{"compound": "a-Si3N4 slab terminated by NH2 (4.3 nm⁻²) and NH (4.3 nm⁻²)", "system": "GeH4 adsorbed, supercell area of 1.16 nm²", "method": "r2SCAN+rVV10", "remark": "one patch of a glass that a learned potential made; the slab has a lower form", "shortest distance from the molecule's Ge to the surface's N [Å]": 3.11, "net Bader charge of the adsorbed molecule [e]": -0.01}